Simulation summary

Calculations on the reaction Rh(EtCp)(chd)* + O* → Rh(cyclo[CH2CHCHCHCHCH])(EtCp)* + OH* on Rh(111) (chd: 1,3-cyclohexadiene) with RPBE//rev-vdW-DF2 yield an activation barrier from the separately adsorbed reactants of 1.51 eV.
Calculations on an F atom (bonded to C of the surface) of reacted F2 (split into CH3F (with CH3 from the slab, with no bond to the surface) and F (on Si)) on α-cristobalite SiO2(101) with 4.9 Si-CH3 per nm² (coverage 0.61 per nm²) with r²SCAN+rVV10 (remark: other products may be lower) yield a bond length F-C (to the surface) of 1.40 Å and a height above the adsorbate-free surface's top heavy atom of 1.6 Å.
Calculations on LuSi in Cmcm (stoichiometric crystal) with PBEsol + transition-state theory with r²SCAN vibrations (remark: the same calculation in r2SCAN missed its lab check on diffusion in compounds; a lower path may exist) yield a Arrhenius activation energy at 300 °C of the net-transport (not tracer) diffusivity of Si (along a) of 4.60 eV, a log10 of the net-transport (not tracer) diffusivity of Si in cm²/s at 100 °C (along a) of -62.0, a log10 of the net-transport (not tracer) diffusivity of Si in cm²/s at 300 °C (along a) of -40.2 and a log10 of the net-transport (not tracer) diffusivity of Si in cm²/s at 400 °C (along a) of -34.2.
Calculations on an adlayer of atomic Co on Co/Si-terminated CoSi2(110) (1.21 nm² cell) with r²SCAN+rVV10//rev-vdW-DF2 (remark: not checked against measurements) yield a mean formation energy per adsorbate (0.8 per nm², against Co(s)) of -1.08 eV, a mean formation energy per adsorbate (2.5 per nm², against Co(s)) of -1.17 eV and a mean formation energy per adsorbate (4.9 per nm², against Co(s)) of -0.95 eV.
Calculations on tetrakis(dimethylamido)hafnium adsorbed on a full inhibitor layer of hexafluoroacetylacetone (enol) (bound by Hhfac + NH2* → C5HO2F6* + NH3; 1.7 per nm²), less one molecule per cell, on amorphous Si3N4 film surface with NH2 and NH site densities of 4.3 and 4.3 nm⁻², respectively (1.16 nm² cell, gas at 10 Pa) with transition-state theory on rev-vdW-DF2//r²SCAN+rVV10 (remark: not checked against measurements; one patch of a glass that a learned potential made; the slab has a lower form; with estimated vibrations) yield a log10 of the equilibrium fractional coverage by the intact molecule, ignoring reactions (250 °C) of -7.4.
Calculations on SiH3(NiPr2) adsorbed on Si(100)-(2×1), with one F on each dimer atom (coverage 0.85 per nm², reacted: split into SiC6H16NF (with F from the surface, unbound) and H (on Si), 1 Si-H bond opened) with RPBE-D3//r²SCAN+rVV10 (remark: not checked against measurements; other products may be lower) yield a reactive adsorption energy from the gas (negative if exothermic) of -1.07 eV.
With RPBE on PBEsol geometries, we obtain for germanium replacing iridium at the 60-degree (1/2)⟨110⟩ dislocation in Ir in Fm-3m, cubic (Burgers vector 1/2⟨110⟩, line along ⟨110⟩, glide plane (111), one defect per 8.1 Å of line) (remark: the same calculation in r2SCAN missed its lab check in other metals) a binding energy to the dislocation (positive if they attract) of 0.71 eV.
Calculations on substitutional F at the O site in a-InGaZnO with In:Ga:Zn = 3:2:1 (mean over sites, Fermi level at the conduction band minimum, against ½F2 and ½O2) with DD-PBE0 (remark: a learned potential made the glass; not checked against measurements) yield a formation energy (charge +1) of -0.61 eV.
Calculations on BaIn2 intermetallic in Imma, orthorhombic (r2SCAN structure, axes a < b < c) with HSE06 + Boltzmann transport with a constant mean free path (remark: not checked against measurements) yield a transverse orbital magnetoresistance Δρ/ρ (averaged over three axes, with field times mean free path at 100 T nm) of 4.4 %, a transverse orbital magnetoresistance Δρ/ρ (averaged over three axes, with field times mean free path at 1000 T nm) of 160 %, a longitudinal orbital magnetoresistance Δρ/ρ (averaged over three axes, with field times mean free path at 100 T nm) of 1.9 % and a longitudinal orbital magnetoresistance Δρ/ρ (averaged over three axes, with field times mean free path at 1000 T nm) of 28 %.
Calculations on an S atom (bonded to 4 Mo of the surface) of reacted SF6 (split into S (on Mo) and 6 × F (on Mo)) on bare (110)-oriented molybdenum surface (coverage 0.89 per nm²) with r²SCAN ΔSCF on r²SCAN+rVV10 geometries (remark: its lab check passed, but had no case like this; other products may be lower) yield a core-level S 2p3/2 binding energy (from the Fermi level, calibrated to one measured line) of 161.53 eV.
Calculations on Al at the (11-22)[1-100] symmetric tilt grain boundary in hcp Ru (one solute atom per 0.95 nm²) with RPBE (remark: the same calculation in r2SCAN missed its lab check) yield a segregation energy from a substitutional site in bulk Ru (negative if bound) (most stable site) of -0.29 eV.
With RPBE ΔSCF on r²SCAN+rVV10 geometries, we obtain for a Br atom (bonded to Hf, and to W of the surface; one of 2 alike) of intact adsorbed HfBr4 on bare W(110) (coverage 0.88 per nm²) (remark: its lab check passed, but had no case like this; at best metastable, as a reacted form is lower) a core-level Br 3d5/2 binding energy (from the Fermi level, calibrated to one measured line) of 69.30 eV.
With HSE06 on r²SCAN geometries, we obtain for an In atom (neighbours O at 2.04, 2.07, 2.14, 2.16 and 2.30 Å; nearest metal Ga at 2.99 Å; 3.68 Å from the defect) at an O vacancy holding one H (charge 0; as H on metal; the missing O was bonded to 2 In and 1 Ga; nearest metals Ga at 1.7 Å, In at 2.7 Å, Zn at 3.3 Å, Ga at 3.3 Å and In at 3.4 Å) in low-density amorphous InGaZnO4 (4.75 g/cm³) (remark: a learned potential made the glass) a net s spin on the atom (in its PAW sphere) of 0.002 electrons, a net p spin on the atom (in its PAW sphere) of 0.001 electrons and a net d spin on the atom (in its PAW sphere) of 0.000 electrons.
Calculations on the gas-phase reaction Ru(C2H5)Cp(CO)2 + B(OH)(OSiH3)2 → Ru(OB(OSiH3)2)Cp(CO)2 + C2H6 (second reactant: a molecular model of boron's hydroxyl; surface modeled: silica) with PW6B95-D3(BJ)//ωB97X-D3(BJ) (remark: not checked against measurements) yield a transition-state enthalpy at 298 K (relative to the separated reactants, singlet path, step 2 of 2) of 139.6 kJ/mol.
With ωB97M-V without VV10//ωB97X-D3(BJ), we obtain for gaseous BHF (name: fluorohydridoboron) a dipole moment of 0.62 D.
With r2SCAN meta-GGA, we obtain for an O atom (bonded to 1 In, 2 Ga and 1 Zn at 1.84 to 2.41 Å) in amorphous indium gallium zinc oxide with an atomic ratio of In:Ga:Zn = 1:3:2 (defect-free, quenched sample 2) (remark: such values missed their lab check; a learned potential made the glass) a quadrupole coupling C_Q of ¹⁷O of 4.12 MHz and a field-gradient asymmetry η of 0.53.